{"compound": "B2 Ca1 F8", "space_group": "#164", "method": "r²SCAN0", "calculated smallest direct gap [eV]": 11.60}
{"compound": "C10H8N2S2", "space_group": "P21/c", "method": "GW (G0W0 from r²SCAN)", "calculated smallest direct gap [eV]": 5.149}